Ni (space group Fm-3m), N migration by the interstitial mechanism, ferromagnetic, under 1 bar of N2, as if the solution stayed dilute and no compound formed / RPBE + harmonic transition-state theory (remark: this method missed its lab check on diffusivities) / log₁₀[Φ/(atoms m⁻¹ s⁻¹)] at 100 °C: -13.9 / log₁₀[Φ/(atoms m⁻¹ s⁻¹)] at 400 °C: 0.4 / log₁₀[Φ/(atoms m⁻¹ s⁻¹)] at 800 °C: 7.1
H/GaN(000-1), reaction Mg(C5H5)2(g) + H* → MgC5H5* + C5H6(g) (exchange with a surface group; the molecule's C atom bonds to the surface group's H atom, and the rest of the molecule stays on the surface) at a surface N atom, three-quarters of the surface atoms H-terminated, A = 1.05 nm² per cell / rev-vdW-DF2//r²SCAN+rVV10 (remark: not checked against measurements; a lower path may exist) / activation barrier relative to an intermediate: 1.32 eV / ETS relative to separated reactants: 0.41 eV / Ea,rev (from an intermediate): 0.58 eV
the product complex of the gas-phase abstraction WOCl4 + CH3 → WOCl3 + CH3Cl, doublet / PW6B95-D3(BJ)//ωB97X-D3(BJ) (remark: not checked against measurements; strong spin-orbit coupling is left out) / ΔH_298 with respect to the isolated reactants: -119.1 kJ/mol
Ge (Fd-3m) with In on 1.85% of the Ge sites (8.1×10²⁰ cm⁻³), periodic array of neutral dopants, at the undoped r2SCAN lattice, no spin-orbit coupling, conduction band edge taken at L / LAK on r²SCAN geometries (remark: not checked against measurements) / Fermi velocity relative to that of the undoped band, corrected for supercell zone folding: 0.99 / retained spectral weight (unfolded band, Fermi surface): 83 % / indium admixture in the band at the Fermi energy: 7.0 % / contribution of the replaced host atom to the band at the Fermi surface before doping: 1.9 %
the gas-phase ion-pair formation e⁻ + c-C2H4O → C2H3O⁺ (SMILES [CH]1CO1) + H⁻ + e⁻, parent molecule: ethylene oxide / PBE0-D3(BJ)//ωB97X-D3(BJ) (remark: not checked against measurements) / minimum energy thermochemically required for the reaction at 0 K: 11.39 eV
elementary step Mo(NH2)I4* → Mo(HI)(NH)I3* on β-Mo2N(001) with Mo/N termination / harmonic transition-state theory on RPBE//rev-vdW-DF2 (remark: the program warned about an electronic state; only an estimate, as no saddle converged) / base-10 logarithm of the reverse reaction rate constant in s⁻¹ at 300 °C: 11.7
amorphous SiO2 surface with Si-CH3 species at an areal density of 4.1 nm⁻², C atom (bonded to 3 H and O; C-O 1.42 Å; one of 2 alike) of intact adsorbed Hf(OMe)4, areal coverage of 0.69 per square nanometer / HSE06 ΔSCF on r²SCAN+rVV10 geometries (remark: not checked against measurements; one small patch, and a learned potential made the glass) / C 1s XPS chemical shift from C bound to 3 H and one O in gas-phase hafnium(IV) methoxide: -1.25 eV
decomposition of surface-bound CH3CHCH to surface-bound CH3CCH and hydrogen adatom on Ru(10-15) / rev-vdW-DF2 (remark: not checked against measurements) / reaction energy relative to isolated adsorbed species, without coadsorbate interactions: -0.70 eV
insertion reaction SiH(CH3)3 + SiHCl → CH3Si(CH3)2SiH2Cl in the gas phase / ωB97X-D3(BJ) / Hirshfeld charge on the less positive Si at the reaction site in the product: 0.22 e / Hirshfeld charge on the more positive Si at the reaction site in the product: 0.29 e
NH3 adsorbed on GaAs(100)-(2×2), ending in As-S pairs, undissociated, 0.78 molecules/nm² / r²SCAN+rVV10 / length of the shortest adsorbate-to-surface N-As bond: 2.35 angstrom / shortest N-H···S hydrogen bond length, from adsorbate H to acceptor S: 2.58 angstrom / largest change in N-H bond length on adsorption: 0.003 angstrom
gaseous Sn(SMe)4⁺, doublet, cation of: tetrakis(methanethiolato)tin / ωB97X-D3(BJ) / charge on the Sn atom from Hirshfeld population analysis (HPA): 0.46 e / least positive Hirshfeld charge on one methanethiolato ligand: 0.06 e / most positive Hirshfeld charge on one methanethiolato ligand: 0.21 e / unpaired spin population on tin from Hirshfeld analysis: 0.01 / lowest Hirshfeld spin population on one methanethiolato ligand: 0.00 / highest Hirshfeld spin population on one methanethiolato ligand: 0.53
adlayer of ScCp on Sc/Si-terminated ScSi(010) (axes c < a < b), surface cell area 1.16 nm² / optB88-vdW//rev-vdW-DF2 (remark: not checked against measurements; lies above a mixture of thinner and denser layers in rev-vdW-DF2) / average formation energy per adsorbate with respect to solid Sc, CH4 gas and H2 gas, 1.7 adsorbates/nm²: 3.95 eV / average formation energy per adsorbate with respect to solid Sc, CH4 gas and H2 gas, 2.6 adsorbates/nm²: 3.82 eV
5-layer stack of BN in Ab Bc Cb Ac Cb stacking, sites labeled bottom to top, uppercase for anions and lowercase for cations / DFT-LDA (remark: not checked against measurements; the LDA lacks long-range dispersion) / interlayer binding energy per van der Waals gap: 10.21 meV/Å^2
V_O near the interfaces of a HfO2/SiO2 bilayer on Si(110), 3.5 Å into the amorphous HfO2 from interface 2, the first interface of SiO2 with HfO2, at a site bonded to 3 Hf, Fermi level at the VBM of Si, against O2 molecules / HISS (remark: one site in one model; the defect moves or rebonds away from this site; a lower structure may be missing; not checked against measurements) / E_f (q = +2): 3.06 eV
elementary step star-C4(ads) → CCC(ads) + C(ads) on the Si termination of TaSi2(10-12), star-C4: three bare carbon atoms around a fourth / harmonic transition-state theory on rev-vdW-DF2 (remark: this method missed its lab check on barriers; the surface itself rearranges; a lower minimum than the products' lies just after the saddle) / log10 of the backward rate constant in site⁻¹ s⁻¹ at 300 °C and unit coverages: 7.3
BHN(C(CH3)(NCH3))(CH3)* + H* formation from BH2N(C(CH3)(NCH3))(CH3)* on a (111)-oriented Cu surface / RPBE//rev-vdW-DF2 (remark: not checked against measurements) / reaction energy relative to isolated adsorbed species, without coadsorbate interactions: 0.22 eV
amorphous ternary oxide containing indium and zinc in a mole ratio of 2 to 1, O atom (bonded to 3 In and 1 Zn; 3.38 Å from the defect) at interstitial H (charge -1; as H on metal; nearest metals Zn at 1.7 Å, In at 1.8 Å, Zn at 3.0 Å, In at 3.2 Å and In at 3.3 Å) / LAK on r²SCAN geometries (remark: such values missed their lab check; a learned potential made the glass; usually not the lowest form at this charge) / ¹⁷O QCC (C_Q): 2.96 MHz
non-crystalline HfO2 confined between the (001) faces of two Ti3AlC electrodes, O atom (bonded to 1 Al at 1.85 Å and 2 Hf at 2.03 to 2.73 Å; 2.0 Å into the amorphous HfO2 from the electrode's outer plane) in a stack / DFT (r2SCAN) (remark: one small model of the interface; the stack's own moments are left out) / oxygen net charge from Bader partitioning of the ground-state density: -1.54 e / number of electrons gained by the core-ionized atom in bands within ~1 eV of EF: -0.01
H3PO4 attack on a GaCl2(H2O)-PH2 cluster representing GaP with Ga–P bond rupture in aqueous medium, 3 additional explicit water molecules, 1 M etchant, pathway in which the metal first binds the incoming group / ωB97M-V/SMD//B3LYP-D4 (remark: this method missed its lab check; includes the metal's uptake of water; the metal may hold too few waters) / reactant complex (RC) electronic energy relative to infinitely separated reactants: -55.6 kJ/mol / electronic energy of TS1 (Ga–O bond formation) relative to the isolated reactants: -31.8 kJ/mol / electronic energy ΔE of intermediate 1 (bond unbroken, new ligand other than H₂O on the metal centre) with respect to the free reactants: -74.4 kJ/mol / electronic energy of the second transition state (2 hydrogen transfers) with respect to the isolated reactants: -18.6 kJ/mol / electronic energy, with respect to the isolated reactants, of the second intermediate with the bond unbroken and a new group other than H2O bound to the metal centre: -63.5 kJ/mol / ΔE(TS3, Ga–P cleavage) relative to isolated reactants: -59.1 kJ/mol
dissociative electron attachment to gas-phase Al(OH2) giving Al⁻ + H2O / PBE0-D3(BJ)//ωB97X-D3(BJ) (remark: not checked against measurements; a structure keeps a stray imaginary mode; the neutral has a lower form) / minimum energy thermochemically required for the reaction at 0 K: -0.13 eV
Sn–O bond cleavage in Sn(OH)3-OSn(OH)3 (a cluster model of SnO2) by OH⁻ in aqueous solution, reactants plus 2 explicit H2O, etchant conc. 1 M, hydrolysis route / LC-ωPBE-D3(BJ)/SMD//B3LYP-D4 (remark: this method missed its lab check; the metal has fewer neighbors than in many solids, so may react far more easily than its film; the metal may hold too few waters; ωB97M-V's barriers on metals are below measured ones; forms with a further bridge, which can be much lower, were left out) / activation free energy at 25 °C (largest rise from the reactants or any earlier minimum): 47.7 kJ/mol / base-10 logarithm of the per-bond Eyring rate in s⁻¹ at 25 °C and an etchant concentration of 1 mol L⁻¹: 4.4
Si(100)-2×1 saturated with one OH and one H per dimer (OH groups aligned on one side of the row), band of the bend of OH bonded to Si (3 modes per cell) at the reacting site before the step O-H* + HfCl4 → O-HfCl3* + HCl, cell area 1.2 nm² / rev-vdW-DF2 / intensity-weighted average harmonic wavenumber: 882 cm-1
MoN (space group Pnma), tungsten diffusing by the vacancy mechanism, substituting for Mo, with an Mo vacancy partner, cell setting b < c < a, rich conditions bounded by the elemental phases or by spontaneous vacancy formation, other compounds neglected / DFT (r2SCAN) (remark: this method missed its lab check; the perfect host can distort, which makes this less sure; diffusion in real samples may be far faster) / Ea for diffusion, equilibrium cv, Mo-rich: 3.59 eV / Ea for diffusion, equilibrium cv, N-rich: 2.57 eV
aqueous cleavage of the Hf-O bond of Hf(OH)3-OTi(OH)3 (a cluster model of doped or mixed HfO2) by HF2⁻, 3 additional explicit water molecules, 1 M etchant, pathway in which the metal first binds the incoming group / ωB97M-V/C-PCM//B3LYP-D4 (remark: this method missed its lab check; another path, with a much lower barrier, may be taken instead; the metal has fewer neighbors than in many solids, so may react far more easily than its film; the metal may hold too few waters; ωB97M-V's barriers on metals are below measured ones; forms with a further bridge, which can be much lower, were left out) / activation free energy at 25 °C (largest rise from the reactants or any earlier minimum): 83.3 kJ/mol / base-10 logarithm of the per-bond Eyring rate in s⁻¹ at 25 °C and an etchant concentration of 1 mol L⁻¹: -1.8